YNbSe6, sheet | DFT (PBEsol) | density of states within about 0.4 eV of the Fermi energy 0.290 states/eV per atom
MgZn4O5 (I-4) | MACE-MPA-0 (machine-learned potential) (remark: without LO-TO splitting) | highest Γ-point phonon frequency 507 cm-1
TiHf2S6, sheet | r2SCAN meta-GGA | electron affinity χ 5.59 eV
AgO (P42/mmc), N substituting for O, 25% N | DFT (PBEsol) | density of states within about 0.4 eV of the Fermi energy 0.414 states/eV per atom
Ta3Mo3N4(110) surface (P4mm), 6.5-Å-thick slab | DFT (PBE) | mean nearest-neighbour distance 2.093 Å | geometric slab thickness excluding atomic radii 4.809 Å | min. internuclear distance 2.047 Å
B2 WMo(110) surface, 6.7-Å-thick slab | DFT (PBEsol) | mean nearest-neighbour distance 2.661 Å | geometric slab thickness excluding atomic radii 4.339 Å | min. internuclear distance 2.643 Å
Cs2NaAlH6 (Fm-3m) | DFT (PBEsol) | a-axis lattice constant 8.476 Å | calculated density 3.511 g cm⁻³ | mean nearest-neighbour distance 2.103 Å | average distance from Cs to its 12 nearest neighbors 3.014 Å
MnHfO3 (R3c) | vdW-DF-cx | largest on-site spin moment 4.390 μ_B